CaSeO₄ in P6₂22, using the CaSO₄ cell parameters
functional: HSE06@PBE
calculated VBM–CBM gap: 6.18 eV